First-principles data

## Ti3O (P-31c)
rev-vdW-DF2 results
remark: not checked against measurements
harmonic ΔG of formation from Ti(s) + O2(g) at 200 °C and 1 bar O2: -1.358 eV/atom
harmonic ΔG of formation from Ti(s) + O2(g) at 300 °C and 1 bar O2: -1.330 eV/atom
harmonic ΔG of formation from Ti(s) + O2(g) at 400 °C and 1 bar O2: -1.302 eV/atom

## CH2NCCH* + O* -> CHCNCH* + OH* on Ru (10-11)
harmonic transition-state theory on rev-vdW-DF2 results
remark: this method missed its lab check on barriers
200 °C forward rate constant per site at unit coverages, log10(k/s⁻¹): -5.6
300 °C forward rate constant per site at unit coverages, log10(k/s⁻¹): -2.2
400 °C forward rate constant per site at unit coverages, log10(k/s⁻¹): 0.2
log10 of the reverse rate constant in s⁻¹ at 300 °C, per site at unit coverages: 3.0

## Zn/1T-ZrS2 monolayer with one upper-face S monovacancy (one Zn atom, no substrate), at its adsorption site for approach from above, sheet supercell of 47 atoms
r²SCAN+rVV10 results
remark: the spin state depends on the k-mesh
E_HOMO − E_vac (atom side): -5.08 eV
E_LUMO − E_vac (atom side): -4.99 eV

## gaseous SiF4(AsH3)
PBE0-D3(BJ) results
molecular dipole moment: 0.71 D
HOMO energy level: -8.06 eV
calculated ΔE_HOMO-LUMO: 7.48 eV
ZPE: 92.1 kJ/mol
S⦵(298 K): 415 J/(mol K)
harmonic wavenumber of the strongest infrared band: 1027 cm⁻¹

## gas-phase H2 activation by Fe(CO)4 through oxidative addition to yield FeH2(CO)4
ωB97X-D3(BJ) results
Fe Hirshfeld charge (first reactant): -0.01 e
interatomic distance of the second reactant's H–H bond involved in the reaction: 0.76 Å
second-reactant H–H Mayer bond order for the bond that reacts: 1.00

## As substituting for Si at the Σ19 (331)[1-10] symmetric tilt grain boundary in diamond-cubic Si, charge 0, GB area of 0.97 nm² per solute atom
DFT-PBEsol results
remark: not checked against measurements; a carrier is delocalized, so it depends on the cell's size
min E_seg vs. substitutional solute in bulk Si (E_seg < 0: segregation favored): -0.20 eV

## CoCp2 adsorbed on bare monoclinic HfO2(-111), not dissociated, surface concentration 0.76E14 cm-2
rev-vdW-DF2//r²SCAN+rVV10 results
remark: not checked against measurements
adsorption energy E_ads (negative = exothermic): -0.90 eV

## orthorhombic Hf0.5Zr0.5O2 MIM capacitor with (111)-oriented TiN electrodes, 5.6 added O atoms per nm² and one Hf replaced by Ti, in orthorhombic Hf0.5Zr0.5O2, 3.0 Å from the outermost electrode plane at interface 1, site coordinated by 7 O, areal density 6.3×10¹³ cm⁻²
LAK results
remark: one site in one model; the oxide holds a little charge at the Fermi level; only its sign was checked against measurements
ΔΦ_e, positive for increasing effective work function: 0.10 eV